Simulation summary

1. CGeSi$_2$ (I$\bar{4}$2d, no. 122), (001) in-plane biaxial strain of -1%: DFT-r2SCAN (remark: without LO-TO splitting) highest phonon wavenumber at q = 0 (without LO–TO splitting) 709 cm⁻¹
2. Au$_2$Hf (I4/mmm, no. 139): PET-OMat-S (machine-learned potential) ΔH$_f$ -0.61 eV atom⁻¹
3. C$_2$HfSi (R3m, no. 160), (0001) in-plane biaxial strain of -2%: HSE06@PBE calculated energy gap 1.98 eV
4. rutile O$_2$V, FM ordering: DFT-r2SCAN density of states within about 0.4 eV of the Fermi energy 0.445 states/eV per atom, electron spin polarization in an energy window around E$_F$ 99.97 %, maximum spin magnetic moment on a single atom 0.915 Bohr magnetons
5. Se (Pbam, no. 55): PBE+D3(BJ) density of states within about 0.2 eV of the Fermi energy 0.490 states/eV per atom, E − E(P3121) 101.9 meV atom⁻¹
6. LiNa2CuSe2 (P-6m2), +1% biaxial strain in the (0001) plane, other dimensions held: DFT-PBEsol ΔE vs. the undeformed cell 1.568 meV atom⁻¹, avg. in-plane stress (+ = tension) 1.331 GPa
7. CCr$_2$Hf$_4$N (P$\bar{3}$m1, no. 164): PET-OMat-S (machine-learned potential) (remark: without LO-TO splitting) highest phonon wavenumber at q = 0 (without LO–TO splitting) 547 cm⁻¹
8. CaINNa$_2$ (P4/mmm, no. 123): DFT-PBE (remark: without LO-TO splitting) highest phonon wavenumber at q = 0 (without LO–TO splitting) 296 cm⁻¹
9. C$_7$GeSi$_8$ (P3m1, no. 156): rev-vdW-DF2 cell volume per atom 12.0 Å³ per atom
10. Hg$_3$S$_2$Se (C2, no. 5): PBE+D4 reciprocal of the direction-averaged inverse hole effective mass 1.715 m_0
11. Ca$_2$CdCl$_8$Sn (P4mm, no. 99), at p = 3 GPa: PBE0@PBE calculated E$_g$ (direct) 4.004 eV
12. ordered Al$_{0.75}$In$_{0.25}$N (P$\bar{4}$3m, no. 215): DFT-r2SCAN calculated E$_g$ (direct) 2.918 eV
13. SnBi2Se4, sheet: r2SCAN+rVV10 (remark: doubtful) ionization potential (IP) 5.07 eV
14. ordered Zr$_{0.25}$Ti$_{0.75}$O$_2$ (Immm, no. 71): revTPSS electron effective mass m* 1.02 m_0
15. MoTi (Cmmm, no. 65), -1.6% axial strain in the [010] direction: PBEsol+SOC density of states within about 0.2 eV of the Fermi energy 1.260 states/eV per atom, average Fermi velocity 4.271 10⁵ m/s
16. NaKNb2O6 (R3): SevenNet-l3i5 (machine-learned potential) ΔH$_f$ -2.42 eV atom⁻¹